Computed values

crystal & symmetry & system & theory & remark & result \\
\hline
Na2CoSnO4 & C2/m & +2% biaxial strain in the (001) plane, other dimensions held & r²SCAN+rVV10 & doubtful: the result may have an error that comes from the set-up or the analysis & CBM effective mass 0.39 m_0 \\
PtS4V & P2/m, no. 10 & - & rev-vdW-DF2 & - & net magnetization 0.17 μ_B/atom \\
HfPtSi & F-43m, no. 216 & - & DFT (r2SCAN) & - & lowest q = 0 optical phonon frequency ν_opt (minus sign if imaginary) 181.9 cm-1 \\
Al4Ga2N3Sb3 & P3m1, no. 156 & at 1.5 GPa & rVV10 & - & density of states N(E) averaged over approximately EF ± 0.4 eV 0.304 states/eV per atom \\